DFT results

formula & symmetry & case & functional & formation energy [eV] \\
\hline
SnSi$_7$Ge$_8$ & No. 119 & point defect Sn$_\text{Ge}^{0}$ (next to 3 Si and 1 Sn), 32-atom supercell, elemental reference states & DFT-r2SCAN & 0.70 \\